In the lab, C2K2 (I41/acd) shows a density of 1.62 g/cm³ (X-ray). When C2K2 (I41/acd) is calculated with r2SCAN, the modulus of rigidity is 8.6 GPa, the Young's modulus (Y) is 22.6 GPa, the Poisson's ratio is 0.32, the mass per unit volume is 1.61 g/cm3, the incompressibility K is 20.6 GPa and the universal elastic anisotropy (AU) is 0.22. We ran r2SCAN+U on GeO2V (C2/m) and found that its modulus of rigidity is 62.7 GPa, its Young's modulus (Y) is 162 GPa, its Poisson's ratio is 0.30, its mass per unit volume is 5.33 g/cm3, its incompressibility K is 128 GPa and its universal elastic anisotropy (AU) is 0.98. We ran r2SCAN on Hf3InZn2 (P4/mmm) and found that its modulus of rigidity is 47.2 GPa, its Young's modulus (Y) is 124 GPa, its Poisson's ratio is 0.32, its mass per unit volume is 11.4 g/cm3, its incompressibility K is 113 GPa and its universal elastic anisotropy (AU) is 1.2. As measured, In2Se (phase not stated) has a density of 6.17 g/cm³. We ran r2SCAN+rVV10 on In2Se (C2/m) and found that its modulus of rigidity is 16.5 GPa, its Young's modulus (Y) is 42.9 GPa, its Poisson's ratio is 0.30, its mass per unit volume is 6.38 g/cm3, its incompressibility K is 35.0 GPa and its universal elastic anisotropy (AU) is 3.1. We ran r2SCAN on AsGa4P3 (P-43m) and found that its modulus of rigidity is 55.2 GPa, its Young's modulus (Y) is 136 GPa, its Poisson's ratio is 0.23, its mass per unit volume is 4.45 g/cm3, its incompressibility K is 83.6 GPa and its universal elastic anisotropy (AU) is 0.42. When BaCr2O8Zn (R-3) is calculated with r2SCAN, the modulus of rigidity is 31.5 GPa, the Young's modulus (Y) is 79.6 GPa, the Poisson's ratio is 0.26, the mass per unit volume is 4.51 g/cm3, the incompressibility K is 54.3 GPa and the universal elastic anisotropy (AU) is 0.78. When Al4FeSc2Si2 (I4/mmm) is calculated with r2SCAN, the modulus of rigidity is 64.7 GPa, the Young's modulus (Y) is 161 GPa, the Poisson's ratio is 0.24, the mass per unit volume is 3.44 g/cm3, the incompressibility K is 103 GPa and the universal elastic anisotropy (AU) is 0.05. We ran r2SCAN on CaNi8Y3 (R3m) and found that its modulus of rigidity is 44.9 GPa, its Young's modulus (Y) is 120 GPa, its Poisson's ratio is 0.34, its mass per unit volume is 7.15 g/cm3, its incompressibility K is 122 GPa and its universal elastic anisotropy (AU) is 0.26. When AlCNZr3 (P-3m1) is calculated with r2SCAN, the modulus of rigidity is 113 GPa, the Young's modulus (Y) is 274 GPa, the Poisson's ratio is 0.22, the mass per unit volume is 5.85 g/cm3, the incompressibility K is 161 GPa and the universal elastic anisotropy (AU) is 0.05. In the lab, Ba3Cl2Cu2O4 (Pmma) shows a density of 5.44 g/cm³ (single crystal, 127 K, X-ray density, single-crystal X-ray diffraction). We ran r2SCAN on Ba3Cl2Cu2O4 (Pmma) and found that its modulus of rigidity is 28.5 GPa, its Young's modulus (Y) is 73.8 GPa, its Poisson's ratio is 0.29, its mass per unit volume is 5.35 g/cm3, its incompressibility K is 58.6 GPa and its universal elastic anisotropy (AU) is 0.85. When CoN6Na3O12 (R-3) is calculated with r2SCAN+U, the modulus of rigidity is 16.6 GPa, the Young's modulus (Y) is 42.8 GPa, the Poisson's ratio is 0.29, the mass per unit volume is 2.59 g/cm3, the incompressibility K is 34.1 GPa and the universal elastic anisotropy (AU) is 0.93. We ran r2SCAN on BaO3Sn2 (C2) and found that its modulus of rigidity is 15.6 GPa, its Young's modulus (Y) is 41.4 GPa, its Poisson's ratio is 0.33, its mass per unit volume is 5.49 g/cm3, its incompressibility K is 39.6 GPa and its universal elastic anisotropy (AU) is 0.99. We ran r2SCAN on PdRhSn4 (P4/mmm) and found that its modulus of rigidity is 32.4 GPa, its Young's modulus (Y) is 87.7 GPa, its Poisson's ratio is 0.35, its mass per unit volume is 8.65 g/cm3, its incompressibility K is 99.6 GPa and its universal elastic anisotropy (AU) is 0.01. We ran r2SCAN on CoGa2SrZn (P4/mmm) and found that its modulus of rigidity is 37.5 GPa, its Young's modulus (Y) is 96.1 GPa, its Poisson's ratio is 0.28, its mass per unit volume is 5.92 g/cm3, its incompressibility K is 73.3 GPa and its universal elastic anisotropy (AU) is 3.9. When CaPd5Sn (P4/mmm) is calculated with r2SCAN, the modulus of rigidity is 35.7 GPa, the Young's modulus (Y) is 97.2 GPa, the Poisson's ratio is 0.36, the mass per unit volume is 9.11 g/cm3, the incompressibility K is 117 GPa and the universal elastic anisotropy (AU) is 1.1. We ran r2SCAN on TaNb7 (I4/mmm) and found that its modulus of rigidity is 29.6 GPa, its Young's modulus (Y) is 84.2 GPa, its Poisson's ratio is 0.42, its mass per unit volume is 9.57 g/cm3, its incompressibility K is 178 GPa and its universal elastic anisotropy (AU) is 1.7. We ran r2SCAN+rVV10 on In3P (R-3m) and found that its modulus of rigidity is 28.8 GPa, its Young's modulus (Y) is 73.1 GPa, its Poisson's ratio is 0.27, its mass per unit volume is 6.46 g/cm3, its incompressibility K is 52.5 GPa and its universal elastic anisotropy (AU) is 0.64. When Ca2Co3As4 (P-4m2) is calculated with r2SCAN, the modulus of rigidity is 55.5 GPa, the Young's modulus (Y) is 138 GPa, the Poisson's ratio is 0.24, the mass per unit volume is 5.88 g/cm3, the incompressibility K is 88.8 GPa and the universal elastic anisotropy (AU) is 0.21. When CrO9Sn2Sr3 (C2/m) is calculated with r2SCAN+U, the modulus of rigidity is 98.3 GPa, the Young's modulus (Y) is 248 GPa, the Poisson's ratio is 0.26, the mass per unit volume is 6.10 g/cm3, the incompressibility K is 171 GPa and the universal elastic anisotropy (AU) is 0.03. When AlMg3 (Pm-3m) is calculated with r2SCAN, the modulus of rigidity is 27.7 GPa, the Young's modulus (Y) is 69.9 GPa, the Poisson's ratio is 0.26, the mass per unit volume is 2.01 g/cm3, the incompressibility K is 48.4 GPa and the universal elastic anisotropy (AU) is 0.14. We ran r2SCAN on BaGaOP (P3m1) and found that its modulus of rigidity is 31.8 GPa, its Young's modulus (Y) is 82.4 GPa, its Poisson's ratio is 0.29, its mass per unit volume is 4.84 g/cm3, its incompressibility K is 66.2 GPa and its universal elastic anisotropy (AU) is 1.0. We ran r2SCAN on Ta4In (C2/m) and found that its modulus of rigidity is 60.7 GPa, its Young's modulus (Y) is 163 GPa, its Poisson's ratio is 0.35, its mass per unit volume is 14.9 g/cm3, its incompressibility K is 176 GPa and its universal elastic anisotropy (AU) is 1.5. When pyrochlore Bi2O7Sn2 is calculated with r2SCAN, the modulus of rigidity is 79.8 GPa, the Young's modulus (Y) is 208 GPa, the Poisson's ratio is 0.30, the mass per unit volume is 8.50 g/cm3, the incompressibility K is 176 GPa and the universal elastic anisotropy (AU) is 0.01. When Mg2Rh3Zr2 (R-3m) is calculated with r2SCAN, the modulus of rigidity is 44.4 GPa, the Young's modulus (Y) is 118 GPa, the Poisson's ratio is 0.32, the mass per unit volume is 6.99 g/cm3, the incompressibility K is 110 GPa and the universal elastic anisotropy (AU) is 0.98. We ran r2SCAN+rVV10 on Ba6ORh (P-31m) and found that its modulus of rigidity is 4.8 GPa, its Young's modulus (Y) is 12.6 GPa, its Poisson's ratio is 0.33, its mass per unit volume is 4.23 g/cm3, its incompressibility K is 11.5 GPa and its universal elastic anisotropy (AU) is 11. We ran r2SCAN on BaPd2Ga2Al (Cmcm) and found that its modulus of rigidity is 38.6 GPa, its Young's modulus (Y) is 101 GPa, its Poisson's ratio is 0.31, its mass per unit volume is 7.14 g/cm3, its incompressibility K is 87.1 GPa and its universal elastic anisotropy (AU) is 0.29. When Ga2Se5 (C2/m) is calculated with r2SCAN+rVV10, the modulus of rigidity is 16.1 GPa, the Young's modulus (Y) is 39.3 GPa, the Poisson's ratio is 0.23, the mass per unit volume is 5.10 g/cm3, the incompressibility K is 20.6 GPa and the universal elastic anisotropy (AU) is 2.0. When La2Fe2B2C (C2/m) is calculated with r2SCAN, the modulus of rigidity is 45.3 GPa, the Young's modulus (Y) is 117 GPa, the Poisson's ratio is 0.29, the mass per unit volume is 6.52 g/cm3, the incompressibility K is 92.5 GPa and the universal elastic anisotropy (AU) is 1.5. We ran r2SCAN on ScTi4N6 (Cmcm) and found that its modulus of rigidity is 158 GPa, its Young's modulus (Y) is 389 GPa, its Poisson's ratio is 0.24, its mass per unit volume is 4.80 g/cm3, its incompressibility K is 242 GPa and its universal elastic anisotropy (AU) is 0.23. When Ba3Sr (Cmcm) is calculated with r2SCAN, the modulus of rigidity is 6.1 GPa, the Young's modulus (Y) is 14.9 GPa, the Poisson's ratio is 0.23, the mass per unit volume is 3.31 g/cm3, the incompressibility K is 9.1 GPa and the universal elastic anisotropy (AU) is 2.0. We ran r2SCAN on Ba6Pt2Se (R3) and found that its modulus of rigidity is 8.8 GPa, its Young's modulus (Y) is 23.0 GPa, its Poisson's ratio is 0.30, its mass per unit volume is 5.15 g/cm3, its incompressibility K is 18.8 GPa and its universal elastic anisotropy (AU) is 0.31. We ran r2SCAN+U on AsBiMn2O6 (Pnma) and found that its modulus of rigidity is 33.9 GPa, its Young's modulus (Y) is 90.4 GPa, its Poisson's ratio is 0.33, its mass per unit volume is 5.82 g/cm3, its incompressibility K is 85.4 GPa and its universal elastic anisotropy (AU) is 0.87.